Simulation summary

HSE06 on r2SCAN geometries gives an O atom (bonded to 3 Ga; 3.38 Å from the defect) at an O vacancy (charge +2; the missing O was bonded to 1 In and 2 Ga; nearest metals Ga at 2.0 Å, Ga at 2.3 Å, In at 2.5 Å, Ga at 2.9 Å and Ga at 3.1 Å) in indium gallium oxide (amorphous, 1 In per 2 Ga) (remark: such values missed their lab check; a learned potential made the glass) a ¹⁷O QCC (C_Q) of 5.64 MHz.

ωB97M-V/SMD//B3LYP-D4 with no outer waters and a literature proton hydration energy predicts that the loss of H⁺ from [Y(C5H7O2)(H2O)6]²⁺ to form [Y(C5H7O2)(OH)(H2O)5]⁺ in aqueous solution (ligand, in any protonation state: acetylacetonate) (remark: this method missed its lab check; the method's mean absolute error on like measurements is 4.1 log units) has an acidity constant pK_a at 25 °C of 8.5 and a standard molar Gibbs energy of reaction at 25 °C of 48.7 kJ mol⁻¹.

DFT (r2SCAN) predicts that a Ti vacancy (V(Ti)) in tetragonal STO [I4/mcm] (net spin 1 μB at charge -1 and 0 μB at charge -2, in a metastable form at charge -1) (remark: one charge is never the lowest (negative U); one charge would lose its carrier to a band; depends on the cell's size; may include a distortion of the host itself; such values missed their lab check) has an effective phonon energy at charge -1, -1/-2 configuration coordinate of 25 meV, a Franck–Condon relaxation energy in charge state -2 after a vertical transition from charge state -1 of 1.34 eV, a HR factor, q = -2, starting at the q = -1 geometry of 33, an effective phonon energy at charge -2, -1/-2 configuration coordinate of 35 meV and an emission FWHM at 0 K for electron capture in charge state -1 of 0.64 eV.

HSE06 on r2SCAN geometries predicts that a Ga atom (bonded to 4 O; 3.60 Å from the defect) at interstitial H (charge -1; as a hydroxyl; nearest metals Zn at 2.4 Å, Zn at 2.5 Å, Ga at 2.6 Å, Ga at 2.8 Å and Zn at 3.0 Å) in gallium zinc oxide (amorphous, 1 Ga per 1 Zn) (remark: such values missed their lab check; a learned potential made the glass; metals trap two of the electrons; includes a lasting rearrangement of the glass) has a ⁷¹Ga C_Q of -17.0 MHz.

optB88-vdW//rev-vdW-DF2 predicts that Ni(CH2CHCH2)(ads) on NiSi2(111) with Si termination and a precoverage of 7.8 Si/nm² (1.15 nm² cell) (remark: the same calculation in rev-vdW-DF2 missed its lab check on clean surfaces; the surface itself rearranges) has an energy of formation from Ni(s), CH4(g) and H2(g) of 1.88 eV and a coverage-induced change in adsorption energy from the clean surface (positive if weaker) of 0.22 eV.

DFT (r2SCAN) gives silica (SiO2) [P42/mnm] (rutile-type structure) a net Bader charge of Si on the site with 6 O nearest neighbors of 3.28 e and a net Bader charge of O on the site with 3 Si nearest neighbors of -1.64 e.

PBEsol on r2SCAN geometries gives As on S's site at the intrinsic stacking fault on (111) in ZnS [F-43m] (charge -1) (remark: not checked against measurements) a dopant segregation energy at the site closest to the fault plane, taken from the side of the polar fault with the lower dopant energy, negative values meaning segregation is favored of 0.022 eV and a dopant segregation energy at the most favorable site near the fault, taken from the side of the polar fault with the lower dopant energy, negative values meaning segregation is favored of 0.004 eV.

HSE06 ΔSCF on r2SCAN+rVV10 geometries predicts that a surface Ti atom (bonded to 5 O, and to O of the adsorbate; 2.7 Å below the adsorbate-free surface's top heavy atom; one of 2 alike) beside intact adsorbed RuO4 on chlorinated rutile TiO2(110), with 2.6 terminal Cl and 2.6 bridging Cl per nm² (coverage 0.87 per nm²) (remark: its lab check passed, but had no case like this; its calibration, in a metal, may not carry over; less sure, as electrons probably drifted into a level that the hole pulls down; less sure for a transition metal in a compound) has a Ti 2p3/2 binding energy (referenced to the vacuum level of the adsorbate-free surface, calibrated to one measured line) of 464.51 eV.